## KPO3 (space group P212121)
DFT-r2SCAN results
density: 2.44 g cm⁻³
decomposition energy (negative if stable): 10 meV/atom
E_coh per atom: 4.99 eV/atom
observed: KPO3 (phase not stated): density = 2.39 g/cm³

## MnSiO₃ perovskite
r²SCAN+U results
density: 5.04 g cm⁻³
decomposition energy (negative if stable): 203 meV/atom
observed: MnSiO3 (rhodonite, P-1): density = 3.71 g/cm³ (298 K)

## LaLu₃O₆ (space group Pmc2₁)
DFT-PBE results
density: 8.87 g cm⁻³
decomposition energy (negative if stable): 76 meV/atom
E_coh per atom: 6.97 eV/atom

## Zr₈Rh₃Ag (space group P4/mmm)
DFT-r2SCAN results
density: 8.01 g cm⁻³
decomposition energy (negative if stable): 0 meV/atom
E_coh per atom: 5.86 eV/atom
total DOS at the Fermi energy: 0.65 per eV per atom

## CsCoMnO₄ (space group R3)
r²SCAN+U results
density: 3.90 g cm⁻³

## LaSiTe3 (space group P21/c)
r²SCAN+rVV10 results
density: 5.69 g cm⁻³
E_coh per atom: 4.33 eV/atom

## ScTeI (space group Pmmn)
r²SCAN+D3 results
density: 4.92 g cm⁻³
decomposition energy (negative if stable): 7 meV/atom

## baddeleyite TiO₂
DFT-PBE results
density: 4.43 g cm⁻³
decomposition energy (negative if stable): 70 meV/atom
E_coh per atom: 6.83 eV/atom
observed: density = 4.72 g/cm³ (akaogiite); TiO2 (phase not stated): cohesive energy = 1913 kJ/mol (atomisation enthalpy at 298 K)

## B5C2 (space group C2/m)
DFT-r2SCAN results
density: 2.70 g cm⁻³
E_coh per atom: 6.58 eV/atom

## Li2VSiO5 (space group P4/nmm)
DFT-PBE results
density: 3.11 g cm⁻³
decomposition energy (negative if stable): 18 meV/atom
E_coh per atom: 5.68 eV/atom

## Ba(OCN)₂ (space group P2₁/m)
DFT-PBE results
density: 3.15 g cm⁻³
decomposition energy (negative if stable): 88 meV/atom
E_coh per atom: 6.08 eV/atom

## LiGdO₂ (space group P2₁/c)
DFT-PBE results
density: 6.94 g cm⁻³
decomposition energy (negative if stable): 20 meV/atom
E_coh per atom: 5.72 eV/atom

## CeMn2 (space group Fd-3m)
DFT-r2SCAN results
density: 7.04 g cm⁻³
decomposition energy (negative if stable): 18 meV/atom
E_coh per atom: 3.47 eV/atom
total DOS at the Fermi energy: 1.02 per eV per atom

## LaAuZnGe (space group Amm2)
DFT-r2SCAN results
density: 9.08 g cm⁻³
decomposition energy (negative if stable): 0 meV/atom
E_coh per atom: 3.93 eV/atom
total DOS at the Fermi energy: 0.42 per eV per atom

## Ba₃Gd₄O₉ (space group R32)
DFT-r2SCAN results
density: 6.95 g cm⁻³
decomposition energy (negative if stable): 33 meV/atom
E_coh per atom: 6.34 eV/atom

## orthorhombic La₂CoO₄ (space group Cmce)
r²SCAN+U+rVV10 results
density: 6.91 g cm⁻³
decomposition energy (negative if stable): 5 meV/atom

## Se₁₈Br₂ (space group C2)
r²SCAN+rVV10 results
density: 4.77 g cm⁻³
decomposition energy (negative if stable): 13 meV/atom
E_coh per atom: 2.59 eV/atom

## DyI₃ (space group Cmcm)
rev-vdW-DF2 results
density: 6.32 g cm⁻³
decomposition energy (negative if stable): 17 meV/atom

## La2RuIrC4 (space group Pc)
DFT-r2SCAN results
density: 8.51 g cm⁻³
E_coh per atom: 6.80 eV/atom
total DOS at the Fermi energy: 0.38 per eV per atom

## GdScTl (space group P6₃/mmc)
DFT-r2SCAN results
density: 8.54 g cm⁻³
decomposition energy (negative if stable): 47 meV/atom
E_coh per atom: 3.71 eV/atom
total DOS at the Fermi energy: 0.96 per eV per atom

## NbPtIn (space group P4/nmm)
DFT-r2SCAN results
density: 11.51 g cm⁻³
decomposition energy (negative if stable): 231 meV/atom
E_coh per atom: 5.16 eV/atom
total DOS at the Fermi energy: 0.65 per eV per atom

## LaCl3 (space group P63/mmc)
r²SCAN+rVV10 results
density: 3.13 g cm⁻³
decomposition energy (negative if stable): 228 meV/atom
E_coh per atom: 4.68 eV/atom
observed: LaCl3 (P63/m): density = 3.86 g/cm³ (single crystal), cohesive energy = 4.84 eV per atom (heats of formation)

## Gd₂UHfN₄ (space group R3m)
DFT-r2SCAN results
density: 11.58 g cm⁻³
E_coh per atom: 6.64 eV/atom
total DOS at the Fermi energy: 0.29 per eV per atom

## NbSiSe4Br4 (space group P1), no spin
r²SCAN+rVV10 results
density: 4.15 g cm⁻³
E_coh per atom: 3.56 eV/atom